Calculated properties

With r2SCAN shifted to the HSE06 gap, we obtain for NaDySeS (R3m) (remark: 4f levels left out) a lowest photon energy with direct absorption coefficient α_dir ≥ 1 μm⁻¹ of 3.74 eV, a calculated absorption onset relative to the band gap of 0.93 eV, a lowest photon energy with direct absorption coefficient α_dir ≥ 10 μm⁻¹ of 3.84 eV, an optical absorption coefficient for vertical transitions at a wavelength of 589 nm of 0.00 per μm and an ideal solar cell efficiency for a 0.5 μm thick absorber with direct absorption only of 0.3 %.

With DFT-r2SCAN, we obtain for tetragonal Ca2Rh4Sn3Ge (calcium rhodium tin germanide) (P-4m2, tetragonal) a colour parameter L* of 79, a redness (a*) of 2, a yellowness (b*) of 7 and a CIE 1976 a,b chroma of 8.

With r2SCAN+rVV10, we obtain for Ba2GaSnS5 (Cmc21) a zz component of the Ga electric-field-gradient tensor in its principal axis system of -4.92 ×10²¹ V/m², an EFG asymmetry parameter η at the Ga site of 0.48, a magnitude of CQ(Ga) of 20.3 MHz, a highest pure quadrupole resonance frequency of gallium of 10.5 MHz, a zz component of the Sn electric-field-gradient tensor in its principal axis system of -6.98 ×10²¹ V/m² and an EFG asymmetry parameter η at the Sn site of 0.43.

With r2SCAN+rVV10, we obtain for orthorhombic LiHgBr3 (lithium mercury bromide) (Cmc2_1, orthorhombic) an average atomic basin volume of lithium from Bader analysis of 4.0 Å^3, an average atomic basin volume of mercury from Bader analysis of 24.2 Å^3 and an average atomic basin volume of bromine from Bader analysis of 36.1 Å^3.

With r2SCAN+rVV10 shifted to the HSE06 gap, we obtain for C6H9AsO6 (R3c) an ordinary refractive index at 589 nm of 1.66 and a refractive index along the c axis at 589 nm of 1.59.

Calculations on tetragonal intermetallic V4WRu5 (P4/mmm, tetragonal) with DFT-r2SCAN yield a d(log moment)/d(log volume) of 4.17 and a modulus of hydrostatic compression of 270 GPa.

With DFT-r2SCAN, we obtain for Pd4Au3Sb2 (C2/m) an imaginary part of the interband dielectric function at 0.5 eV of 76, an imaginary part of the interband dielectric function at 0.75 eV of 54, an imaginary part of the interband dielectric function at 1 eV of 27, an imaginary part of the interband dielectric function at 1.25 eV of 16, an imaginary part of the interband dielectric function at 1.5 eV of 16 and an imaginary part of the interband dielectric function at 2 eV of 16.

Calculations on orthorhombic Ca3YSb2 (calcium yttrium antimonide) (Immm, orthorhombic) with r2SCAN+rVV10 yield a Re(ε) at 633 nm of 10 and an ε″(633 nm) of 5.7.

With DFT-r2SCAN, we obtain for the Mössbauer hyperfine parameters of 193Ir in orthorhombic TlPbIrO4 (thallium lead iridium oxide) (Imma, orthorhombic) a δ(Ir) relative to metallic Ir of -0.54 mm/s.

Calculations on Sc3Mo2Ge4 (Pnma) with DFT-r2SCAN yield a mean Bader charge on scandium atoms of 1.47 e, a mean Bader charge on molybdenum atoms of 0.18 e and a mean Bader charge on germanium atoms of -1.20 e.

With DFT-r2SCAN, we obtain for wurtzite-derived Zn2PN3 an electron density-of-states effective mass of 0.33 mₑ, an effective density of states in the conduction band at 300 K of 4.8e+18 cm^-3, an energy separation to the next conduction band of 1.92 eV, an effective hole mass of 0.90 mₑ, an effective hole mass for density of states calculations of 1.6 mₑ and a valence band effective density of states Nv at 300 K of 5e+19 cm^-3.

With DFT-r2SCAN, we obtain for tetragonal intermetallic Sc4TiCo5 (P4/mmm, tetragonal) an elastic shear modulus of 70.8 GPa, an elastic modulus of 175 GPa, a Poisson's ratio ν of 0.24, a calculated density of 5.78 g/cm^3, a modulus of hydrostatic compression of 111 GPa and an AU of 0.03.

Calculations on triclinic Sr2CoPdO6 (strontium cobalt palladium oxide) (P-1, triclinic) with r2SCAN+U yield a calculated minimum direct energy gap of 0.33 eV.

Calculations on rhombohedral intermetallic Ca3Ni8Zn (R3m, rhombohedral) with DFT-r2SCAN yield a mean Bader charge on calcium atoms of 1.26 e, a mean Bader charge on nickel atoms of -0.49 e and a mean Bader charge on zinc atoms of 0.13 e.

With DFT-r2SCAN, we obtain for rhombohedral MgHfAs2 (magnesium hafnium arsenide) (R-3m, rhombohedral) a formation enthalpy of -0.9 eV/atom.

Calculations on monoclinic Tl3Mn2ScSe6 (thallium manganese scandium selenide) (C2/m, monoclinic) with DFT-r2SCAN yield a total magnetic moment per atom of 0.7 Bohr magnetons per atom.